## Ru(0001) carrying one adatom, reaction Ru* + 2 HCl(g) + 3 CO(g) → RuCl2(CO)3(g) + H2(g) at the added Ru atom (originally bonded to 3 Ru), 1.57 nm² supercell
RPBE//r²SCAN+rVV10 results
remark: not checked against measurements; its electronic state is in doubt
overall reaction energy per atom removed: -3.65 eV

## cyclo[CCCHCHCHCH](ads) + O(ads) → cyclo[CCCCHCHCH](ads) + OH(ads) on Rh(211)
rev-vdW-DF2 results
remark: this method missed its lab check
activation barrier from the separately adsorbed reactants: 1.63 eV

## β-SiC, Au_Si center, neutral charge state, spin moment 3 μB, defect density 1×10²⁰ cm⁻³, within the RTA at 300 K
r²SCAN + T-matrix and Boltzmann transport results
remark: this method missed its lab check; leaves out scattering by the defect's spin or reorientation
phonon frequency (below which 50% of the heat is carried): 6.1 THz
phonon mean free path (below which 50% of the heat is carried): 120 nm

## reaction Co(tmeda)Cl* + Al(CH3)2Cl2* → Co(tmeda)(CH3)Cl* + Al(CH3)Cl2* on Al/Co-terminated CoAl(110), tmeda: tetramethylethylenediamine
harmonic transition-state theory on r²SCAN+rVV10//rev-vdW-DF2 results
remark: the same calculation in rev-vdW-DF2 missed its lab check on barriers; the energy of spin polarization is rev-vdW-DF2's; a bond is so stretched that an adsorbate may be little more than its pieces; a pose with a barely broken bond is lower; may be too high, as its change with spin is borrowed; the barrier may be far too high, as the path may not begin at the reactant's lowest pose; only an estimate, as no saddle converged; the slab's lower magnetic state isn't used
log10 of the forward rate constant in s⁻¹ (200 °C, per site at unit coverages): -18.2
log10 of the forward rate constant in s⁻¹ (300 °C, per site at unit coverages): -12.9
log10 of the forward rate constant in s⁻¹ (400 °C, per site at unit coverages): -9.3

## otherwise hydrogen-terminated Ge(001) 2x1 surface, reaction Cl* + H* → HCl(g) (recombinative desorption; both atoms leave one Ge atom) with both atoms from the first of two neighbouring top atoms that aren't dimerised (GeH-Cl and SnH-H), 2.56 nm² supercell
transition-state theory on r²SCAN+rVV10 results
remark: this method missed its lab check on barriers
log10 of the rate constant of crossing the barrier in s⁻¹ (300 °C): -2.4
log10 of the rate constant of crossing the barrier in s⁻¹ (400 °C): 0.0
log10 of the rate constant of crossing the barrier in s⁻¹ (500 °C): 1.8

## wurtzite Al₀.₆₇Sc₀.₃₃N with 4.17% Ti on the cation sublattice and 4.17% C on the anion sublattice, cell and ions relaxed to zero stress, one Al₃₀Sc₁₆Ti₂C₂N₄₆ SQS cell, single ferroelectric domain
DFT-PBEsol results
remark: not checked against measurements
elastic constant C11: 293 GPa
elastic constant C12: 153 GPa
elastic constant C13: 132 GPa
elastic constant C33: 173 GPa
elastic constant C44: 101 GPa

## gas-phase reaction BiH2I → BiH2 + I
r²SCAN-D4//PBE0-D3(BJ) results
remark: not checked against measurements
bond dissociation enthalpy at 298 K: 193.9 kJ/mol

## gas-phase dissociative ionization e⁻ + Si(vinyl)Cl → SiCl⁺ + C2H3 + 2 e⁻
ωB97M-V//ωB97X-D3(BJ) results
remark: not checked against measurements
thermochemical threshold energy at 0 K: 10.78 eV